DFT results

Task: estimate the PBE+D3(BJ) result for Au2CdInSn intermetallic in P-6m2.
Answer: formation energy per atom -0.16 eV per atom

Q: What does PBE give for Na2CdSnO4 (sodium cadmium tin oxide) in P-6m2?
A: The formation energy per atom is -1.34 eV per atom.